First-principles data

compound & space group & theory & result \\
\hline
UTiCl$_6$ & C2/m, No. 12 & r2SCAN+U+rVV10 & mean Bader basin volume (U) 19.6 Å³; mean Bader basin volume (Ti) 10.8 Å³; mean Bader basin volume (Cl) 30.2 Å³ \\
Ni$_4$Al$_3$Si & P4/mmm, No. 123 & DFT-r2SCAN & mean Bader basin volume (Ni) 15.9 Å³; mean Bader basin volume (Al) 5.8 Å³; mean Bader basin volume (Si) 11.2 Å³ \\
Sr$_2$Pd$_3$PtSn$_4$ & P$\bar{4}$m2, No. 115 & DFT-r2SCAN & mean Bader basin volume (Sr) 19.5 Å³; mean Bader basin volume (Pd) 24.1 Å³; mean Bader basin volume (Pt) 26.5 Å³; mean Bader basin volume (Sn) 23.6 Å³ \\
TiMoGa$_6$ & P4/mmm, No. 123 & DFT-r2SCAN & mean Bader basin volume (Ti) 10.8 Å³; mean Bader basin volume (Mo) 17.1 Å³; mean Bader basin volume (Ga) 15.5 Å³ \\
KCeTe$_2$ & R$\bar{3}$m, No. 166 & r2SCAN+rVV10 & mean Bader basin volume (K) 22.5 Å³; mean Bader basin volume (Ce) 23.1 Å³; mean Bader basin volume (Te) 52.6 Å³ \\
CaMnO$_{12}$P$_4$ & C2/c & r2SCAN+U & mean Bader basin volume (Ca) 12.0 Å³; mean Bader basin volume (Mn) 9.8 Å³; mean Bader basin volume (P) 2.9 Å³; mean Bader basin volume (O) 16.8 Å³ \\
CaV(PO$_4$)$_2$ & C2/m, No. 12 & r2SCAN+U & mean Bader basin volume (Ca) 12.5 Å³; mean Bader basin volume (V) 6.8 Å³; mean Bader basin volume (P) 2.8 Å³; mean Bader basin volume (O) 14.8 Å³ \\
MgZr$_2$Pd$_9$ & P4/mmm, No. 123 & DFT-r2SCAN & mean Bader basin volume (Mg) 5.6 Å³; mean Bader basin volume (Zr) 12.4 Å³; mean Bader basin volume (Pd) 17.6 Å³ \\